{"formula": "Hf(OEt)4 adsorbed on amorphous SiO2 with 4.1 Si-CH3 per nm²", "case": "coverage 0.34 per nm², intact", "xc": "ωB97M-V//r²SCAN+rVV10", "remark": "not checked against measurements; one small patch, and a learned potential made the glass; counts from the monomer, though the vapour can be largely dimers", "adsorption energy (negative if bound) [eV]": -1.05}